Computed values

cubic strontium fluoride (space group Fm3̄m, #225), In on the Sr site, site fraction 1/8 by DFT (LDA) (remark: doubtful: it includes the strain energy of another functional's geometry) -> substitutional energy 6.38 eV
WMoSTe3 (space group P3m1), As substituting for S, 1 in 4 by MACE-MPA-0 (machine-learned potential) (remark: doubtful: it includes the strain energy of another functional's geometry) -> substitutional energy 1.42 eV
VGe3 (space group Pm-3n), Al substituting for Ge, 1 in 24 by DFT-PBE -> substitutional energy -0.57 eV
ordered Ga₀.₅Al₀.₅B₂N₃ (space group Cm, #8), Sn on the Al site, site fraction 1/6 by r2SCAN+rVV10 (remark: doubtful: it includes the strain energy of another functional's geometry) -> substitutional energy 8.42 eV